formula  symmetry  case  method  remark  result
surface obtained by adding 5.6 Cl atoms per nm² to the bare (100) face of TiN  -  recoil ejection of TiCl from the surface, entire TiCl fragment knocked perpendicularly away from the surface, initially held by 5 Ti–N bonds with its Ti atom 2.25 Å lower than the highest atom, lateral cell area 0.71 nm², 0 K  r²SCAN  -  mean length of its Ti-N bonds to the surface (before the kick) 2.16 Å; Ti-Cl bond length within the group (before the kick) 2.25 Å; total Bader charge of the group (before the kick) 1.36 e; Bader charge of the kicked Ti (before the kick) 1.93 e; mean Bader charge of the N bonded to it (before the kick) -1.67 e
elementary step WCl* → W* + Cl* over the silicon-terminated (112) facet of tetragonal WSi2 with oxygen preadsorbed at 14.5 atoms nm⁻²  -  surface cell area 1.24 nm²  rev-vdW-DF2  this method missed its lab check on clean surfaces' barriers; the surface itself rearranges; the layer rearranges into a higher form than its reference, and a lower one may exist; an adsorbed state may be short-lived; the layer has a lower arrangement that the search missed; the barrier may be too high, as the path starts above the reactants' lowest state; may include a further rebuilding of the surface; no saddle, and the path may rise further  energy of the proposed path's top above the separately adsorbed products 1.94 eV
amorphous Ga-Zn mixed oxide with a molar Ga-to-Zn ratio of 1:5  -  Ga atom (neighbours O at 1.83, 1.85 and 1.90 Å; H at 1.65 Å; nearest metal Ga at 3.09 Å; 1.65 Å from the defect) at an O vacancy holding one H (charge +1; as H on metal; the missing O was bonded to 1 Ga and 2 Zn; nearest metals Ga at 1.8 Å, Zn at 1.9 Å, Zn at 2.4 Å, Zn at 3.3 Å and Zn at 3.6 Å)  LAK ΔSCF on r2SCAN geometries  not checked against measurements; a learned potential made the glass; without the cell's charged background, about 0.2 eV higher per unit of positive charge  core-level Ga 2p binding-energy shift (relative to its element's mean in the defect-free film) 0.44 eV
amorphous MgSiO3  -  one He atom, at one cell's bottleneck, in a ring of 1 Mg, 4 Si and 5 O atoms, centred 1.71 Å from the nearest atom of the undisturbed glass, closest contact He to O 2.12 Å  transition-state theory on r2SCAN+rVV10  not checked against measurements; a learned potential made the glass; uncertain by an order of magnitude or more; a real film may be far more permeable  log10 of the permeability in mol/(m s Pa) (that cell's, dilute gas, 25 °C) -30.9; log10 of the permeability in mol/(m s Pa) (that cell's, dilute gas, 200 °C) -24.4; log10 of the permeability in mol/(m s Pa) (that cell's, dilute gas, 400 °C) -21.2; log10 of the permeability in mol/(m s Pa) (that cell's, dilute gas, 900 °C) -17.8
adsorbate-free (100) surface of Si0.5Ge0.5 with p(2×2)-ordered tilted dimers  -  C atom (bonded to 2 H, O and C) of intact adsorbed EtOH, adsorbate coverage of 0.82 per nm²  r2SCAN on r2SCAN+rVV10 geometries  one random arrangement of the alloy; less sure, as electrons probably drifted into a level that the hole pulls down  Bader charge of C (with the core hole, counting its charge) -0.67 e; adsorbate's gain of Bader electrons with the core hole (which overstates the charge transfer) 0.25
the gas-phase dissociative electron attachment e⁻ + NbF3Cl2 → NbF2Cl2 + F⁻  -  -  CCSD(T)//ωB97X-D3(BJ)  not checked against measurements  thermochemical threshold energy at 0 K 1.56 eV
HfZrO4  Pc  Pt on Hf's site, polar orthorhombic phase, Hf and Zr in alternate (001) planes, charge -3, spin 1/2, about C1 symmetry, nucleus: Zr with 7 O at 2.07 to 2.32 Å, 3.9 Å from the atom with the most spin  PBEsol on HSE06 geometries  hardly checked against measurements for such a metal; this charge is never the stable one; the isotropic part is numerically unsure by about 3 MHz; the isotropic part lacks core polarization  isotropic ⁹¹Zr hyperfine coupling a -6.24 MHz
anatase titania  I4_1/amd  cobalt dopant on a titanium site (Co_Ti), charge +1, spin 1, about Cs symmetry, nucleus: O with 1 Co at 1.90 Å and 2 Ti at 1.92 to 1.98 Å, 1.9 Å from the atom with the most spin, mean of 2 alike  PBEsol on HSE06 geometries  a lower, rearranged state exists; another electronic state than HSE06's  isotropic ¹⁷O hyperfine coupling a -1.03 MHz; axial ¹⁷O hyperfine coupling b (A∥ = a + 2b) 0.99 MHz; quadrupole coupling eQVzz/h of ¹⁷O -5.58 MHz; net spin on the atom (in its Voronoi cell) -0.017 electrons